Calculated properties

InGa5ScP7 in R3m by SG4 -> ΔH_f -0.4 eV atom⁻¹
CrB-type NbB in Cmcm by PET-OMAD-S (machine-learned potential) -> ΔH_f -0.8 eV atom⁻¹
SrCu2Ga3 in P6/mmm by r2SCAN+rVV10 (remark: doubtful: it includes the strain energy of another functional's geometry) -> ΔH_f -0.3 eV atom⁻¹
CsRb4F5 in C2/m by PBEsol -> ΔH_f -2.7 eV atom⁻¹
K2BaTa2O7 in I4/mmm by SCAN+rVV10 -> ΔH_f -3.1 eV atom⁻¹
ZrPtPdIn in F-43m by r2SCAN -> ΔH_f -0.9 eV atom⁻¹
B3PAsSb in P3m1 by MACE-MPA-0 (machine-learned potential) -> ΔH_f 0.1 eV atom⁻¹
AuCu2In in P4/mmm by PBEsol -> ΔH_f -0.1 eV atom⁻¹
HfTi4S3Se7 in P3m1 by r2SCAN (remark: doubtful: it includes the strain energy of another functional's geometry) -> ΔH_f -1.4 eV atom⁻¹
TiSTe in C2/m by rVV10 -> ΔH_f -1.0 eV atom⁻¹
In5N2P2As in R3m by TM (remark: doubtful: it includes the strain energy of another functional's geometry) -> ΔH_f 0.1 eV atom⁻¹
MgThI2Br4 in C2/m by r2SCAN+D3(BJ) -> ΔH_f -1.9 eV atom⁻¹